Computed values

Task: estimate the ωB97X-D3(BJ) result for gaseous MgBr(NH2)⁻ (doublet, anion of: amidobromomagnesium).
Answer: internuclear separation R(Mg–Br) 2.486 angstrom, internuclear separation R(Mg–N) 1.945 angstrom and Br–Mg–N valence angle 116 degrees